Calculated properties

With RPBE//rev-vdW-DF2, we obtain for CH3I(a) → CH3(a) + I(a) on the Si-terminated (111) face of NiSi2 (remark: not checked against measurements) a ΔE_r (each adsorbed species calculated separately) of -1.79 eV.
Calculations on SF6(ads) on clean W(110) (coverage 0.88 per nm², reacted: split into SF (on W) and 5 × F (on W), 5 S-F bonds opened) with r2SCAN+rVV10 (remark: this method missed its lab check; other products may be lower) yield a reactive adsorption energy from the gas (negative if exothermic) of -11.84 eV.
Calculations on ZrCo2Si2 (space group #139) (r2SCAN structure) with r2SCAN + spin-orbit coupling + Boltzmann transport with a constant relaxation time (remark: the same calculation in r2SCAN missed its lab check on Hall coefficients for a constant mean free path) yield an initial slope dρ_H/dB of the ordinary Hall resistivity for B ∥ a at 295 K (negative if electron-like) of 1.34 ×10⁻¹⁰ m³/C, a low-field ordinary Hall coefficient R_H at 295 K for B ∥ c of 1.54 ×10⁻¹⁰ m³/C and an ordinary R_H at 295 K (low-field limit, directional average, negative if electron-like) of 1.40 ×10⁻¹⁰ m³/C.
With r²SCAN, we obtain for the point defect C_{i} in cubic SrTiO3 (remark: the perfect host is probably unstable at 0 K; the spin is unsure; a lower state may be missing; this charge state isn't settled) an on-site magnetic moment of C in the -1 charge state, integrated over the PAW sphere of 0.32 μB.